Simulation summary

## monoclinic Y<sub>3</sub>Au<sub>7</sub>Si<sub>4</sub> in C2/m, #12
r2SCAN, for the best-conducting or the mean polarisation results
remark: above a zero of ε1 at 1.04 eV that is too damped to count
E<sub>pl</sub> of the lowest plasmon mode (best-conducting or average polarization): 14.00 eV

## triclinic Gd<sub>2</sub>Si<sub>2</sub>O<sub>7</sub>
r2SCAN with the gap of HSE06, with independent particles results
film extinction coefficient at 193 nm: 0.00
film refractive index at 193 nm: 2.00

## takedaite (Ca<sub>3</sub>(BO<sub>3</sub>)<sub>2</sub>)
DFT-r2SCAN results
theoretical E<sub>g</sub> (direct): 5.68 eV

## ZrRh3B in Pm-3m, (110) surface
DFT-r2SCAN results
surface formation energy: 2.30 J/m²

## rhombohedral InGaAsP in R3m, #160
r2SCAN+rVV10 results
total magnetic moment per atom: 0.00 μ_B/atom

## orthorhombic ZrSnSe<sub>4</sub> in Imm2, #44
phonons at Γ and the response to a field (r2SCAN+rVV10) results
total (electronic + ionic) dielectric constant passed to AMSET: 18.9
effective polar optical phonon energy ħω_po: 19 meV

## trigonal K<sub>3</sub>BrCl<sub>2</sub> in P-3m1, #164
the Bethe-Salpeter equation for an X-ray absorption spectrum (on r2SCAN's bands) results
Cl K-edge XANES first-peak cross section (BSE): 0.31 Mb

## monoclinic Y<sub>2</sub>MnFeO<sub>6</sub> in P2<sub>1</sub>/c, #14
DFT-HSE06 results
theoretical E<sub>g</sub> (direct): 2.23 eV